Calculated properties

PBEsol predicts that AsCLu<sub>3</sub> in Cmcm has a min. optical phonon freq. at Γ (imag. as negative) of 57.59 cm^-1. MACE-MPA-0 (machine-learned potential) gives Co<sub>6</sub>CuNi<sub>5</sub> intermetallic in Immm a min. optical phonon freq. at Γ (imag. as negative) of 133.9 cm^-1. SevenNet-0 (machine-learned potential) gives CGe<sub>3</sub>Si<sub>2</sub> in Cm (remark: doubtful: it relaxed to a cell whose proportions differ from the given one's by over 8%) a min. optical phonon freq. at Γ (imag. as negative) of 77.71 cm^-1. PBEsol gives B<sub>2</sub>CRh<sub>2</sub>Y in I4/mmm (under 5 GPa pressure) a min. optical phonon freq. at Γ (imag. as negative) of 111.3 cm^-1. MACE-MPA-0 (machine-learned potential) predicts that MoW<sub>8</sub> intermetallic in I4/mmm has a min. optical phonon freq. at Γ (imag. as negative) of 118.8 cm^-1. LDA predicts that CdIrNiGa intermetallic in F-43m has a min. optical phonon freq. at Γ (imag. as negative) of 129.3 cm^-1. BEEF-vdW gives O<sub>3</sub>RuSb in Pm-3m a min. optical phonon freq. at Γ (imag. as negative) of -272.3 cm^-1, a RI at 193 nm of 1.527 and an extinction coefficient at 193 nm of 2.203. SevenNet-0 (machine-learned potential) predicts that Al<sub>3</sub>Au<sub>2</sub>HfPtZr<sub>2</sub> in Amm2 has a min. optical phonon freq. at Γ (imag. as negative) of 58.76 cm^-1. PET-MAD-S 1.6+D3(BJ) (machine-learned potential) predicts that KInF3 in R3 has a min. optical phonon freq. at Γ (imag. as negative) of 64.93 cm^-1. Stillinger-Weber (force field) gives Cd<sub>2</sub>S<sub>2</sub>SeTeZn<sub>2</sub> in Amm2 a min. optical phonon freq. at Γ (imag. as negative) of 75.13 cm^-1. MACE-MPA-0+D3(BJ) (machine-learned potential) gives Bi<sub>3</sub>Sb<sub>2</sub>ScSe<sub>9</sub> in P3m1 a min. optical phonon freq. at Γ (imag. as negative) of 14.50 cm^-1. GFN1-xTB (tight binding) gives Ag7Au in C2/m a min. optical phonon freq. at Γ (imag. as negative) of 45.53 cm^-1.